LuBiO₃ in R3c, rhombohedral | r2SCAN meta-GGA | elastic constant (C11): 132 GPa | elastic constant (C12): 63.1 GPa | elastic constant (C13): 19.3 GPa | elastic constant (C33): 86.2 GPa | elastic constant (C44): 29.6 GPa | elastic constant (C14): 15.6 GPa
CuBS₂ in P2₁, monoclinic | r2SCAN meta-GGA | elastic constant (C11): 100 GPa | elastic constant (C12): 55.4 GPa | elastic constant (C13): 43.7 GPa | elastic constant (C22): 86.9 GPa | elastic constant (C23): 32.0 GPa | elastic constant (C33): 161 GPa
CaLaAl₃O₇ in P2₁, monoclinic | r2SCAN meta-GGA | elastic constant (C44): 77.4 GPa | elastic constant (C55): 46.7 GPa | elastic constant (C66): 37.9 GPa | elastic constant (C15): 2.1 GPa | elastic constant (C25): 5.6 GPa | elastic constant (C35): -1.5 GPa
GeP₂S₆ in R3, rhombohedral | r2SCAN+rVV10 and r2SCAN | elastic constant (C15): 2.1 GPa
Sr₂SnS₄ in Ama2, orthorhombic | r2SCAN+rVV10 and r2SCAN | elastic constant (C11): 62.0 GPa | elastic constant (C12): 24.2 GPa | elastic constant (C13): 31.9 GPa | elastic constant (C22): 51.7 GPa | elastic constant (C23): 17.3 GPa | elastic constant (C33): 89.3 GPa
AgInTeS in Cc | r2SCAN+rVV10 and r2SCAN | elastic constant (C11): 68.6 GPa | elastic constant (C12): 34.9 GPa | elastic constant (C13): 44.1 GPa | elastic constant (C22): 73.2 GPa | elastic constant (C23): 47.3 GPa | elastic constant (C33): 60.9 GPa
ordered SnTe₀.₂₅S₀.₇₅ in Pm, monoclinic | r2SCAN+rVV10 and r2SCAN | elastic constant (C46): -1.3 GPa
BaCaMgSbP in Cmc2₁, orthorhombic | r2SCAN+rVV10 and r2SCAN | elastic constant (C44): 17.7 GPa | elastic constant (C55): 32.8 GPa | elastic constant (C66): 40.5 GPa
AgMgP₂O₇ in C2, monoclinic | r2SCAN and HSE06 | elastic constant (C11): 180 GPa | elastic constant (C12): 54.3 GPa | elastic constant (C13): 78.2 GPa | elastic constant (C22): 211 GPa | elastic constant (C23): 110 GPa | elastic constant (C33): 190 GPa
BaO3 in Aea2 | r2SCAN meta-GGA | elastic constant (C11): 69.3 GPa | elastic constant (C12): 60.9 GPa | elastic constant (C13): 25.9 GPa | elastic constant (C22): 112 GPa | elastic constant (C23): 45.0 GPa | elastic constant (C33): 77.1 GPa
ordered Mg₀.₅Cd₀.₅Se in R3m, rhombohedral | r2SCAN+rVV10 and r2SCAN | elastic constant (C11): 78.5 GPa | elastic constant (C12): 41.8 GPa | elastic constant (C13): 36.6 GPa | elastic constant (C33): 82.5 GPa | elastic constant (C44): 13.4 GPa | elastic constant (C14): -6.9 GPa
Al7BN8 in Cm | r2SCAN meta-GGA | elastic constant (C46): 9.5 GPa